Calculated properties

crystal, space group, system, method, result, lab value
PtI3, "C2/c, no. 15", -, r²SCAN+rVV10, density 7.21 g/cc; energy above the convex hull of competing phases -6 meV per atom; cohesive energy (E_coh) 2.80 eV atom⁻¹, density = 7.414 g/cm³
VCrReMn, P4/nmm, no spin, DFT (r2SCAN), density 11.47 g/cc; cohesive energy (E_coh) 4.70 eV atom⁻¹; electronic DOS g(E_F) 1.093 per eV per atom, -
NiMnPO4F, "C2/c, no. 15", -, PBE+U, density 3.87 g/cc, -
karrooite (MgTi2O5), Cmcm, -, DFT (r2SCAN), density 3.66 g/cc; energy above the convex hull of competing phases -2 meV per atom; cohesive energy (E_coh) 6.44 eV atom⁻¹, density = 3.58 g/cm³
nepheline (AlNaSiO4), "P63, no. 173", -, DFT (r2SCAN), density 2.68 g/cc; energy above the convex hull of competing phases 6 meV per atom; cohesive energy (E_coh) 5.93 eV atom⁻¹, density = 2.62 g/cm³ (nepheline)
UCdAgCl6, "P-1, no. 2", -, r²SCAN+rVV10, density 5.45 g/cc; energy above the convex hull of competing phases 95 meV per atom; cohesive energy (E_coh) 3.65 eV atom⁻¹, -
OsTeS, "P213, no. 198", -, vdW-DF3-opt2, density 10.46 g/cc; energy above the convex hull of competing phases 75 meV per atom, -
Al8Fe4Ca, "I4/mmm, no. 139", -, DFT (r2SCAN), density 4.13 g/cc; energy above the convex hull of competing phases -25 meV per atom; cohesive energy (E_coh) 4.11 eV atom⁻¹; electronic DOS g(E_F) 0.45 per eV per atom, -